Within ωB97M-V/C-PCM//B3LYP-D4, aqueous Si-Ge scission with HF as the etching species (Si(GeH3)(OH)F-GeH3 cluster for SiGe) (3 extra explicit H2O, [etchant] = 1 M, associative pathway) (remark: this method missed its lab check; in ωB97M-V/SMD it lies below a neighboring minimum, so is no barrier from that side) is found to have a Gibbs energy of the third transition state relative to the separated reactants (2 H transfers, 25 °C) of 48.1 kJ/mol.

the aqueous cleavage of the Ge-Ge bond of Ge(OH)F2-GeH3 (a cluster model of germanium) by water (3 further explicit waters, in pure water, associative path) was studied in PBE0-D3(BJ)/SMD//B3LYP-D4 (remark: this method missed its lab check; in ωB97M-V/SMD it lies below a neighboring minimum, so is no barrier from that side), where its Gibbs energy of the third transition state relative to the separated reactants (H transfer, 25 °C) equals 163.5 kJ/mol.

Within r2SCAN-D4/SMD//B3LYP-D4, the aqueous cleavage of the Ga-P bond of Ga(OH)2(H2O)-PH2 (a cluster model of GaP) by H3PO4 (4 further explicit waters, etchant at 1 mol/L, a path on which the metal first binds the new group) (remark: this method missed its lab check; in ωB97M-V/SMD it lies below a neighboring minimum, so is no barrier from that side; includes the metal's uptake of water; the metal may hold too few waters) is found to have a Gibbs energy of the third transition state relative to the separated reactants (Ga-P breaks, 25 °C) of -25.9 kJ/mol.

Within PBE0-D3(BJ)/SMD//B3LYP-D4, Si–Si bond scission by HF2⁻ in water for the silicon model cluster Si(SiH3)F2–SiH3 (6 extra explicit H2O, [etchant] = 1 M, associative pathway) (remark: this method missed its lab check; no saddle was found, so a constrained structure stands in for it) is found to have a Gibbs energy of the third transition state relative to the separated reactants (Si-Si breaks, 25 °C) of 55.1 kJ/mol.